First-principles data

1. amorphous In-Ga-O with In:Ga = 1:5, O atom (bonded to 3 Ga at 1.84 to 1.98 Å) (the highest in coupling of 4 such), defect-free, quenched sample 1: LAK on r²SCAN geometries (remark: such values missed their lab check; a learned potential made the glass) quadrupole coupling C_Q of ¹⁷O 5.94 MHz
2. amorphous In-Ga oxide (In:Ga = 3:1), O atom (bonded to 3 In; 3.97 Å from the defect) at an O vacancy (charge +2; the missing O was bonded to 4 In and 1 Ga; nearest metals Ga at 2.2 Å, In at 2.2 Å, In at 2.4 Å, In at 2.5 Å and In at 2.6 Å): r²SCAN (remark: such values missed their lab check; a learned potential made the glass; includes a lasting rearrangement of the glass) quadrupole coupling C_Q of ¹⁷O 5.60 MHz, field-gradient asymmetry η 0.20
3. InGaZnO₄ in the amorphous state, O atom (bonded to 1 In and 3 Ga; 2.39 Å from the defect) at interstitial H (charge -1; as H on metal; nearest metals Ga at 1.6 Å, Ga at 2.6 Å, In at 2.7 Å, Zn at 2.9 Å and Ga at 3.0 Å): LAK on r²SCAN geometries (remark: such values missed their lab check; a learned potential made the glass; usually not the lowest form at this charge) quadrupole coupling C_Q of ¹⁷O -1.64 MHz
4. amorphous In-Ga-Zn-O (In:Ga:Zn = 3:1:2), O atom (bonded to 3 In and 1 Zn; 3.47 Å from the defect) at interstitial H (charge -1; as a hydroxyl; nearest metals Zn at 2.5 Å, Ga at 2.6 Å, Zn at 2.6 Å, Zn at 2.6 Å and In at 2.7 Å): LAK on r²SCAN geometries (remark: such values missed their lab check; a learned potential made the glass; it may ionize in a larger cell; metals trap two of the electrons, and in HSE06 such forms are almost never as stable as charge +1; includes a lasting rearrangement of the glass) quadrupole coupling C_Q of ¹⁷O -2.99 MHz
5. amorphous In-Ga-Zn-O (In:Ga:Zn = 1:3:2), O atom (bonded to 1 In, 1 Ga and 1 Zn at 1.82 to 2.12 Å), defect-free, quenched sample 3: r²SCAN (remark: such values missed their lab check; a learned potential made the glass) quadrupole coupling C_Q of ¹⁷O 5.63 MHz, field-gradient asymmetry η 0.52
6. In₂O₃ in the amorphous state, O atom (bonded to 4 In at 2.06 to 2.32 Å), defect-free, quenched sample 3: r²SCAN with semicore states (remark: such values missed their lab check; a learned potential made the glass) quadrupole coupling C_Q of ¹⁷O -1.46 MHz
7. amorphous In-Ga-Zn-O (In:Ga:Zn = 10:1:1), O atom (bonded to 3 In; 2.51 Å from the defect) at an O vacancy (charge +2; the missing O was bonded to 4 In; nearest metals In at 2.2 Å, In at 2.5 Å, In at 2.6 Å, In at 2.6 Å and In at 3.7 Å): LAK on r²SCAN geometries (remark: such values missed their lab check; a learned potential made the glass) quadrupole coupling C_Q of ¹⁷O 5.81 MHz
8. amorphous In-Ga-Zn-O (In:Ga:Zn = 3:1:1), O atom (bonded to 2 In and 2 Zn at 1.88 to 2.25 Å), defect-free, quenched sample 3: r²SCAN (remark: such values missed their lab check; a learned potential made the glass) quadrupole coupling C_Q of ¹⁷O -2.31 MHz, field-gradient asymmetry η 0.20
9. amorphous In-Ga-Zn-O (In:Ga:Zn = 1:1:4), O atom (bonded to 2 In and 2 Zn at 1.90 to 2.51 Å), defect-free, quenched sample 2: r²SCAN with semicore states (remark: such values missed their lab check; a learned potential made the glass; the sign means little, as η is near 1) quadrupole coupling C_Q of ¹⁷O -2.59 MHz
10. amorphous In-Zn oxide (In:Zn = 1:3), O atom (bonded to 1 In and 3 Zn at 2.00 to 2.12 Å), defect-free, quenched sample 4: r²SCAN (remark: such values missed their lab check; a learned potential made the glass; the sign means little, as η is near 1) quadrupole coupling C_Q of ¹⁷O 1.36 MHz, field-gradient asymmetry η 0.91
11. Ga₂O₃ in the amorphous state, O atom (bonded to 3 Ga at 1.83 to 1.99 Å) (the highest in coupling of 3 such), defect-free, quenched sample 2: r²SCAN with semicore states (remark: such values missed their lab check; a learned potential made the glass) quadrupole coupling C_Q of ¹⁷O 6.98 MHz
12. amorphous In-Ga-O with In:Ga = 2:1, O atom (bonded to 3 In and 1 Ga at 2.06 to 2.13 Å), defect-free, quenched sample 2: LAK on r²SCAN geometries (remark: such values missed their lab check; a learned potential made the glass) quadrupole coupling C_Q of ¹⁷O 1.22 MHz
13. amorphous In-Ga-Zn oxide (In:Ga:Zn = 4:1:1), O atom (bonded to 4 In; 3.64 Å from the defect) at interstitial H (charge -1; as H on metal; nearest metals Zn at 1.7 Å, In at 2.3 Å, In at 2.4 Å, In at 2.5 Å and In at 3.0 Å): LAK on r²SCAN geometries (remark: such values missed their lab check; a learned potential made the glass; usually not the lowest form at this charge; includes a lasting rearrangement of the glass) quadrupole coupling C_Q of ¹⁷O 2.91 MHz
14. amorphous In-Ga-Zn oxide (In:Ga:Zn = 5:1:6), O atom (bonded to 2 In and 2 Zn at 1.96 to 2.12 Å), defect-free, quenched sample 3: r²SCAN (remark: such values missed their lab check; a learned potential made the glass) quadrupole coupling C_Q of ¹⁷O 3.34 MHz, field-gradient asymmetry η 0.46
15. amorphous Ga-Zn-O with Ga:Zn = 1:5, O atom (bonded to 1 Ga and 2 Zn; 2.84 Å from the defect) at interstitial H (charge -1; as H on metal; nearest metals Ga at 1.6 Å, Zn at 2.0 Å, Zn at 2.8 Å, Zn at 2.9 Å and Zn at 3.1 Å): HSE06 on r²SCAN geometries (remark: such values missed their lab check; a learned potential made the glass; usually not the lowest form at this charge; includes a lasting rearrangement of the glass) quadrupole coupling C_Q of ¹⁷O 3.40 MHz
16. amorphous In-Ga-Zn-O (In:Ga:Zn = 5:1:3), O atom (bonded to 3 In and 1 Zn; 3.94 Å from the defect) at interstitial H (charge +1; as a hydroxyl; nearest metals Zn at 2.3 Å, In at 2.6 Å, In at 2.7 Å, In at 2.7 Å and Zn at 3.0 Å): LAK on r²SCAN geometries (remark: such values missed their lab check; a learned potential made the glass) quadrupole coupling C_Q of ¹⁷O -2.12 MHz
17. amorphous In-Zn-O with In:Zn = 1:1, O atom (bonded to 2 In and 3 Zn; 3.38 Å from the defect) at an O vacancy (charge 0; the missing O was bonded to 2 In and 1 Zn; nearest metals Zn at 1.7 Å, In at 1.7 Å, In at 2.1 Å, In at 3.2 Å and In at 3.4 Å): HSE06 on r²SCAN geometries (remark: such values missed their lab check; a learned potential made the glass; the sign means little, as η is near 1) quadrupole coupling C_Q of ¹⁷O 1.86 MHz
18. amorphous In-Ga-Zn-O (In:Ga:Zn = 2:1:1), O atom (bonded to 3 In and 1 Zn at 1.97 to 2.37 Å), defect-free, quenched sample 3: HSE06 on r²SCAN geometries (remark: such values missed their lab check; a learned potential made the glass) quadrupole coupling C_Q of ¹⁷O 2.60 MHz
19. amorphous In-Zn-O with In:Zn = 2:1, O atom (bonded to 3 In and 1 Zn; 3.71 Å from the defect) at interstitial H (charge +1; as a hydroxyl; nearest metals In at 2.6 Å, Zn at 2.6 Å, In at 2.7 Å, In at 3.1 Å and In at 3.2 Å): HSE06 on r²SCAN geometries (remark: such values missed their lab check; a learned potential made the glass; includes a lasting rearrangement of the glass) quadrupole coupling C_Q of ¹⁷O -3.48 MHz
20. amorphous In-Ga-Zn oxide (In:Ga:Zn = 1:1:2), O atom (bonded to 1 Ga and 2 Zn; 2.77 Å from the defect) at an O vacancy (charge 0; the missing O was bonded to 1 In, 1 Ga and 2 Zn; nearest metals Ga at 1.7 Å, Zn at 1.7 Å, In at 1.8 Å, Zn at 2.3 Å and In at 3.4 Å): HSE06 on r²SCAN geometries (remark: such values missed their lab check; a learned potential made the glass) quadrupole coupling C_Q of ¹⁷O 4.06 MHz
21. amorphous In-Ga-Zn oxide (In:Ga:Zn = 2:1:2), O atom (bonded to 2 In and 2 Zn; 3.31 Å from the defect) at an O vacancy (charge +2; the missing O was bonded to 2 In and 1 Zn; nearest metals In at 2.1 Å, In at 2.4 Å, Zn at 2.7 Å, Ga at 3.1 Å and Zn at 3.4 Å): HSE06 on r²SCAN geometries (remark: such values missed their lab check; a learned potential made the glass) quadrupole coupling C_Q of ¹⁷O -4.78 MHz
22. amorphous In-Ga-Zn-O (In:Ga:Zn = 2:2:1), O atom (bonded to 3 In at 2.13 to 2.29 Å), defect-free, quenched sample 8: r²SCAN with semicore states (remark: such values missed their lab check; a learned potential made the glass) quadrupole coupling C_Q of ¹⁷O 4.05 MHz
23. amorphous In-Ga-O with In:Ga = 1:1, O atom (bonded to 2 In and 2 Ga at 1.89 to 2.15 Å), defect-free, quenched sample 2: LAK on r²SCAN geometries (remark: such values missed their lab check; a learned potential made the glass) quadrupole coupling C_Q of ¹⁷O 1.46 MHz
24. amorphous In-Ga-Zn-O (In:Ga:Zn = 4:2:3), O atom (bonded to 3 In and 1 Zn; 3.85 Å from the defect) at interstitial H (charge +1; as a hydroxyl; nearest metals Zn at 2.3 Å, In at 2.6 Å, In at 2.6 Å, Zn at 2.6 Å and In at 3.0 Å): HSE06 on r²SCAN geometries (remark: such values missed their lab check; a learned potential made the glass; the structure isn't a minimum in HSE06; includes a lasting rearrangement of the glass) quadrupole coupling C_Q of ¹⁷O -2.19 MHz